[r2SCAN] Sc4Ru2CuGa (space group R-3m): color coordinate L* = 73, CIELAB a* = -5, color parameter b* = 0.00, CIELAB chroma C* = 5
[r2SCAN+rVV10] Ce₂LiRb₃Se₆ (space group C2/m, #12): calculated bandgap energy = 1.23 eV
[r2SCAN] Ga₁₂Co₆La (space group R-3m, #166): maximum spin moment within an atomic sphere = 0.68 μB
[r2SCAN] Zn₃Au₂Ba₂ (space group C2/m, #12): plasma energy ħω_p = 3.65 eV, RMS Fermi velocity = 4.44 ×10⁵ m/s, product of resistivity and mean free path = 18.7 ×10⁻¹⁶ Ω m², minimum plasma frequency = 2.93 eV, maximum Drude plasma frequency = 4.42 eV, product of bulk resistivity and mean free path (ρ_0λ) along the optimal axis = 13.6 ×10⁻¹⁶ Ω m²
[r2SCAN] CaSc3Ga4 (space group P4/mmm): imaginary dielectric function ε_2 (interband only) at 3 eV = 15, imaginary dielectric function ε_2 (interband only) at 5 eV = 8.2
[HSE06] AmAl₂Se₄ (space group Cccm, #66): calculated minimum direct band gap = 2.21 eV, bandgap calculated with spin–orbit coupling (SOC) = 1.62 eV
[r2SCAN+rVV10] GaAuSe₂ (space group I-42m, #121): calculated bandgap energy = 1.57 eV
[r2SCAN] RuMn₄Ta (space group F-43m, #216): unscreened Drude plasma energy = 2.05 eV, first (lowest) plasmon energy = 9.86 eV, solar absorptance at zero transmittance = 39 %, luminous transmittance T_lum for a 10 nm thin film = 13 %, average imaginary part of the interband relative permittivity (800–2500 nm) = 46